TiTaCu₂Ge₄ [P4mm] by DFT-r2SCAN → stiffness coefficient c11 248 GPa, stiffness coefficient c12 104 GPa, stiffness coefficient c13 96.2 GPa, stiffness coefficient c33 211 GPa, stiffness coefficient c44 100 GPa, stiffness coefficient c66 116 GPa
C6H18B10O2 [P-1] by r2SCAN+rVV10 → stiffness coefficient c11 18.4 GPa, stiffness coefficient c12 8.2 GPa, stiffness coefficient c13 5.7 GPa, stiffness coefficient c22 23.2 GPa, stiffness coefficient c23 6.1 GPa, stiffness coefficient c33 21.6 GPa
SrCoGe₂O₆ [C2/c] by r2SCAN+U → stiffness coefficient c46 0.4 GPa
TiNbB₄ [Immm] by DFT-r2SCAN → stiffness coefficient c44 259 GPa, stiffness coefficient c55 255 GPa, stiffness coefficient c66 278 GPa
Ag7AlF12 [P-1] by DFT-r2SCAN → stiffness coefficient c45 -2.2 GPa, stiffness coefficient c46 -2.8 GPa, stiffness coefficient c56 3.4 GPa
Sr₂CaNpO₆ [P2₁/c] by DFT-r2SCAN → stiffness coefficient c46 -4.9 GPa
MnCo₂Sn₃ [Cmmm] by DFT-r2SCAN → stiffness coefficient c44 57.9 GPa, stiffness coefficient c55 45.5 GPa, stiffness coefficient c66 62.0 GPa
Mn2RhSe4 [Cm] by DFT-r2SCAN → stiffness coefficient c44 34.1 GPa, stiffness coefficient c55 28.1 GPa, stiffness coefficient c66 21.2 GPa, stiffness coefficient c15 -5.9 GPa, stiffness coefficient c25 3.1 GPa, stiffness coefficient c35 -3.6 GPa
ZnIn₂Ga₃ [Cm] by DFT-r2SCAN → stiffness coefficient c46 2.5 GPa
CaAcAl3O7 [P21] by DFT-r2SCAN → stiffness coefficient c46 3.9 GPa
Pd15P2 [R-3] by DFT-r2SCAN → stiffness coefficient c15 -12.8 GPa
Ti₆C₃N₂ [C2/m] by DFT-r2SCAN → stiffness coefficient c44 170 GPa, stiffness coefficient c55 177 GPa, stiffness coefficient c66 167 GPa, stiffness coefficient c15 -0.8 GPa, stiffness coefficient c25 5.4 GPa, stiffness coefficient c35 -0.4 GPa